Simulation summary

| formula | system | method | remark | result |
|---|---|---|---|---|
| amorphous Ga-Zn-O with Ga:Zn = 1:1 | O atom (of those within 4 Å) whose 1s level changes most at an O vacancy holding one H (charge +1) | HSE06 on r2SCAN geometries | such values missed their lab check; a learned potential made the glass; some sites include a lasting rearrangement of the glass | 24-site mean of the magnitude of C_Q = eQV_zz/h for O-17 4.63 MHz; smallest absolute ¹⁷O NQCC (C_Q) of 24 oxygen sites 1.90 MHz; ¹⁷O C_Q magnitude (max of 24 sites) 6.38 MHz; ¹⁷O NQCC (C_Q) magnitude scatter (1σ, N = 24 sites) 1.52 MHz; mean magnitude of the ¹⁷O quadrupolar coupling constant C_Q over the 9 sites coordinated by 2 Ga and 1 Zn 5.69 MHz; mean magnitude of the ¹⁷O quadrupolar coupling constant C_Q over the 6 sites coordinated by 2 Ga and 2 Zn 2.34 MHz |
| amorphous In2O3 | O atom (of those within 4 Å) whose 1s level changes most at an O vacancy (charge +2) | DFT-r2SCAN | such values missed their lab check; a learned potential made the glass; some sites aren't minima in HSE06; some sites include a lasting rearrangement of the glass | 29-site mean of the magnitude of C_Q = eQV_zz/h for O-17 3.81 MHz; smallest absolute ¹⁷O NQCC (C_Q) of 29 oxygen sites 0.67 MHz; ¹⁷O C_Q magnitude (max of 29 sites) 6.53 MHz; ¹⁷O NQCC (C_Q) magnitude scatter (1σ, N = 29 sites) 1.64 MHz; average of abs(C_Q) for oxygen-17 over the 17 sites where it is bound to 3 In 4.81 MHz; average of abs(C_Q) for oxygen-17 over the 11 sites where it is bound to 4 In 2.40 MHz |
| amorphous In-Zn oxide (In:Zn = 1:3) | O atom (of those within 4 Å) whose 1s level changes most at an O vacancy (charge 0) | DFT-r2SCAN | such values missed their lab check; a learned potential made the glass; most sites may ionize in a larger cell; some sites aren't minima in HSE06; some sites include a lasting rearrangement of the glass | 27-site mean of the magnitude of C_Q = eQV_zz/h for O-17 2.58 MHz; smallest absolute ¹⁷O NQCC (C_Q) of 27 oxygen sites 0.86 MHz; ¹⁷O C_Q magnitude (max of 27 sites) 4.23 MHz; ¹⁷O NQCC (C_Q) magnitude scatter (1σ, N = 27 sites) 0.77 MHz; mean magnitude of the ¹⁷O quadrupolar coupling constant C_Q over the 3 sites coordinated by 2 In and 2 Zn 3.27 MHz; mean magnitude of the ¹⁷O quadrupolar coupling constant C_Q over the 4 sites coordinated by 3 In and 1 Zn 2.79 MHz |